Simulation summary

GGA-PBEsol predicts that Co₃RuGeSi₃ in #146 has a c13 of 155.2 GPa, a c33 of 377.1 GPa, a c44 of 102.7 GPa, a maximum local spin moment of 0.282 Bohr magnetons, a ν_VRH of 0.299 and a longitudinal sound velocity v_l (polycrystalline) of 6.780 km s⁻¹.
AM05 gives Mn₂Co₃In in #65 a density of states within about 0.2 eV of the Fermi energy of 0.898 states/eV per atom, a near-E_F spin polarization of 23.44 % and a maximum local spin moment of 3.024 Bohr magnetons.
PET-OMat-S (machine-learned potential) predicts that NiAg₄Al₅ in #123 has an E_form of -0.15 eV atom⁻¹.
GGA-PBEsol predicts that CsKPdI2Cl2 in P2/m (remark: doubtful) has an average high-frequency dielectric constant of 3.904 and a zero-frequency electronic refractive index (directional average) of 1.976.
GGA-PBEsol predicts that CaZn₃SeTeS₂ in #25 has a computed band gap E_g of 1.03 eV.
GGA-PBEsol gives MgLa₂SiO₆ in #87 a volume of 10.9 Å³/atom.
revPBE0 predicts that KTlS in #11 has a Debye temperature derived from elastic moduli of 137.5 K.
BEEF-vdW predicts that BaZnGe in P63/mmc has a density of states within about 0.2 eV of the Fermi energy of 0.217 states/eV per atom.
mBEEF gives Sn3S4Se2 in C2/m (remark: doubtful) an average electron effective mass of 0.45 mₑ.
SOGGA predicts that Ca₃BAsO₃ in #194 has an average high-frequency dielectric constant of 5.369, a zero-frequency electronic refractive index (directional average) of 2.317 and a birefringence Δn (n_e − n_o) of -0.156.
r2SCAN meta-GGA predicts that Cd₃Hg₂Zn₃S₈ in #156 (-1% isotropic strain within the (0001) plane) has a volume of 23.0 Å³/atom.
LDA+SOC gives ScCuAl2 in P4/mmm a density of states within about 0.2 eV of the Fermi energy of 0.539 states/eV per atom.
r2SCAN meta-GGA gives Al2SSe2 in Imm2 an average electron effective mass of 0.38 mₑ.
HLE17 gives ZnAl₂SnN₄ in #82 (lattice parameters set to ZnGa₂SnN₄ values) a computed band gap E_g of 2.02 eV.
SevenNet-l3i5 (machine-learned potential) predicts that Ga₇P₂Bi₂Sb₃ in #160 has a lowest zone-centre optic mode frequency (negative when imaginary) of 22.25 cm^-1.
r2SCAN meta-GGA gives RbAg2AuS2 in C2/m (+1.6% biaxial strain in the (010) plane) (remark: without LO-TO splitting) a maximum zone-center phonon frequency (no LO-TO splitting) of 346 cm^-1.